Calculated properties

Within PBE+D3(BJ), SnNb2S6 (No. 12) is found to have an atomic volume of 19.6 Å³/atom. Within r2SCAN, In3GaTe2Se2 (P3m1) is found to have a calculated largest Eg near the Fermi energy of 0.728 eV and a calculated ε(lowest unoccupied) − ε(highest occupied) of 0.728 eV.